Simulation summary

| Formula | Space group | System | Method | Remark | Conduction band minimum below the vacuum level [eV] |
|---|---|---|---|---|---|
| SrLi4CTe | R3m | (11-20) surface, 10.6 Å film | DFT (PBEsol) | doubtful: the cells may differ in a second way, such as a distortion that only some of them made, so their differences needn't come from the stated change | 2.6 |
| (100)-oriented In$_{3}$AsSb$_{2}$ surface | I$\bar{4}$m2 | d$_{slab}$ = 9.1 Å | DFT (PBEsol) | - | 4.0 |
| lithium scandium telluride (LiScTe$_{4}$) | P2$_{1}$/c | (001) slab, d$_{slab}$ = 10.4 Å | DFT (PBE) | - | 4.4 |
| InGa4Sb5 | R3m | (11-20) surface, 4.4 Å film | RPBE | - | 3.4 |
| gallium sulfide (GaS) | R3m | sheet, 1-layer slab | DFT-LDA | - | 4.0 |
| HfSSe | Cm | sheet, 1-layer slab | DFT (PBEsol) | - | 5.1 |
| cadmium zinc sulfide (CdZnS$_{2}$) | P3m1 | (11$\bar{2}$0) slab, d$_{slab}$ = 7.9 Å | DFT (PBEsol) | - | 4.1 |
| GeSe2 | I-42d | (110) surface, 10.7 Å film | DFT-LDA | - | 4.8 |